First-principles data

## Ti-site Ru in amorphous Ti₃₈B₂₅N₃₇, averaged over the different sites
RPBE on r2SCAN geometries results
remark: not checked against measurements; a learned potential made the glass
substitution energy with bulk Ru and bulk Ti as reference states: 2.48 eV

## single S dopant replacing a host atom 3.1 Å under the W(100) surface
RPBE on rescaled rev-vdW-DF2 geometries results
remark: the same calculation in rev-vdW-DF2 missed its lab check on pure metals
substitutional formation energy E_f (μ_S from gaseous H₂S minus H₂, μ_W from bulk solid W): 2.62 eV
energy change on moving the impurity to this site from an equivalent site 4.6 Å below the surface: -0.68 eV

## Rh(110) with one top-layer Rh atom replaced by S
rev-vdW-DF2 results
remark: this method missed its lab check on pure metals
substitutional formation energy E_f (μ_S from gaseous H₂S minus H₂, μ_Rh from bulk solid Rh): -1.68 eV
energy change on moving the impurity to this site from an equivalent site 5.2 Å below the surface: -2.49 eV

## single Ge dopant replacing a host atom 3.7 Å under the Cu(110) surface
RPBE on rescaled rev-vdW-DF2 geometries results
remark: the same calculation in rev-vdW-DF2 missed its lab check on pure metals
Ge-for-Cu substitution energy vs. solid germanium and copper: 0.06 eV

## Pt_Nb in NbSi₂(101̄2) (Si-terminated, site depth 0.7 Å)
r2SCAN+rVV10 on rescaled rev-vdW-DF2 geometries results
remark: the same calculation in rev-vdW-DF2 missed its lab check on pure metals
Pt-for-Nb substitution energy vs. solid platinum and niobium: 0.00 eV
energy change on moving the impurity to this site from an equivalent site 4.1 Å below the surface: -1.64 eV

## Ta-site W in amorphous Cu₅₀Ta₅₀, averaged over the different sites
RPBE on r2SCAN geometries results
remark: not checked against measurements; a learned potential made the glass; only 2 sites gave a value
substitution energy with bulk W and bulk Ta as reference states: 0.31 eV

## W in place of one Al atom 2.1 Å below the Al/Ni-terminated NiAl(110) surface
BEEF-vdW on rescaled rev-vdW-DF2 geometries results
remark: the same calculation in rev-vdW-DF2 missed its lab check on pure metals
W-for-Al substitution energy vs. solid tungsten and aluminum: 2.06 eV
energy change on moving the impurity to this site from an equivalent site 4.2 Å below the surface: -0.38 eV

## Sn_Si in the topmost plane of tetragonal MoSi₂(112) (Si termination)
BEEF-vdW on rescaled rev-vdW-DF2 geometries results
remark: the same calculation in rev-vdW-DF2 missed its lab check on pure metals
formation energy of substitutional Sn on the Si site (relative to bulk solid α-Sn and Si): -0.48 eV
energy change on moving the impurity to this site from an equivalent site 4.4 Å below the surface: -2.47 eV